Calculated properties

With DFT (r2SCAN), we obtain for Cu2(AsO4)Cl (space group P2_1/m, no. 11) a calculated E_gap of 0.77 eV. With DFT (r2SCAN), we obtain for SnTa3S6 (space group P6_3/mcm, no. 193) a closest Ta–S contact distance of 2.47 angstrom and a closest Sn–S contact distance of 2.86 angstrom. With r2SCAN+rVV10, we obtain for BaAu2S2 (space group I41/amd) a mean phonon frequency ⟨ω⟩ for Ba atoms of 80 cm-1, a mean phonon frequency ⟨ω⟩ for Au atoms of 69 cm-1 and a mean phonon frequency ⟨ω⟩ for S atoms of 264 cm-1. Calculations on AsS2 (space group C2, no. 5) with r2SCAN+rVV10 yield an E_above_hull of 16 meV atom⁻¹, a crystal binding energy relative to isolated atoms of 3.20 eV per atom and a theoretical density of 3.28 g/cm³.